At the DD-RSH-CAM level, the point defect Ag_Mo in rhombohedral MoS2 shows an Ag–S nearest-neighbour bond length for charge 0 of 2.50 angstrom, an off-center displacement of Ag (charge state 0) of 0.21 angstrom, an Ag–S nearest-neighbour bond length for charge -1 of 2.47 angstrom, an off-center displacement of Ag (charge state -1) of 0.26 angstrom, an Ag–S nearest-neighbour bond length for charge -2 of 2.55 angstrom and an off-center displacement of Ag (charge state -2) of 0.30 angstrom.